* SrH4O2BrCl (Cm, No. 8): MACE-MPA-0 (machine-learned potential) (remark: doubtful: it relaxed to a cell whose proportions differ from the given one's by over 8%) volume 20.2 Å3/atom
* CsI2 (C2/m, No. 12): r²SCAN volume 55.8 Å3/atom
* Mg2ZnCdSe4 (I-4, No. 82): DSH calculated Eg (direct) 3.367 eV
* SrNiLiGa (R3m, No. 160): r²SCAN volume 20.9 Å3/atom
* Ir2CuZn (P4mm, No. 99), ε_[100] = -0.75%, uniaxial: r²SCAN c 7.312 Å, theoretical density 15.89 g/cm^3, average nearest-neighbor distance 2.621 Å, shortest Cu nearest-neighbour distance 2.590 Å, first-shell Cu bond distance (max.) 2.718 Å, mean lateral strain ε_lat 0.314 %
* Y4PSbBi2 (P2/m, No. 10): PET-MAD-S 1.6 (machine-learned potential) E_f -1.36 eV atom⁻¹
* Rb2K3AgO2Te (Pmm2, No. 25), biaxial ε∥ = +3%, (100) plane: MACE-MPA-0 (machine-learned potential) volume 33.9 Å3/atom
* HfTa3C4 (Cmmm, No. 65): LDA volume 11.0 Å3/atom